Simulation summary

Q: What does r²SCAN with a full core hole give for an O atom (neighbours Ga at 1.95 Å (which has 5 O), In at 2.11 Å (6 O), In at 2.16 Å (6 O)) in amorphous In-Ga mixed oxide with a molar In-to-Ga ratio of 1:1 (melt-quench model no. 4, without defects, 1 eV smearing, energy calibration from the experimental ZnO peak position) (remark: not checked against measurements; a learned potential made the glass)?
A: The O K-edge absorption cross section at the 1st of 3 peaks is 1.02 Mb, the oxygen K-edge photoabsorption cross section at peak 2 of 3 is 0.88 Mb and the oxygen K-edge X-ray absorption cross section at peak 3 of 3 is 0.34 Mb.

Task: estimate the HSE06 on r²SCAN geometries result for a Zn atom (bonded to 4 O; 3.98 Å from the defect) at an O vacancy (charge 0; the missing O was bonded to 3 In; nearest metals In at 1.8 Å, In at 2.0 Å, In at 2.6 Å, Ga at 3.4 Å and Ga at 4.0 Å) in amorphous phase of In-Ga-Zn-O with 1:2:1 cation stoichiometry (remark: such values missed their lab check; a learned potential made the glass; includes a lasting rearrangement of the glass).
Answer: C_Q(⁶⁷Zn) -25.7 MHz

Q: What does r²SCAN+rVV10 give for the 180° polarization domain wall on the (010) plane of orthorhombic ZrO<sub>2</sub> (space group No. 29, Pca2_1) (tetragonal pattern, in-register polar layers, +2% biaxial strain perpendicular to the polar axis) (remark: not checked against measurements)?
A: The calculated band gap (of a single domain, on the supercell's k-mesh) is 4.40 eV, the calculated band gap (with the walls, on the supercell's k-mesh) is 4.29 eV, the upward shift of the valence band top from its single-domain position is 0.12 eV and the conduction band edge energy referenced to the single-domain conduction band edge is 0.01 eV.

Task: estimate the r²SCAN+rVV10 result for the reaction HfCl4 → HfCl3* + Cl* (dissociative adsorption) on monolayer h-BN (simulation cell of area 1.35 nm²) (remark: this method missed its lab check on barriers; the saddle may be that of another motion).
Answer: barrier height ΔE‡ referenced to the adsorbed reactant state 2.71 eV, transition-state energy relative to the separated reactants 2.30 eV, backward energy barrier 0.17 eV and overall kinetic barrier (largest E<sub>later</sub> − E<sub>earlier</sub> over all pairs of states) 2.71 eV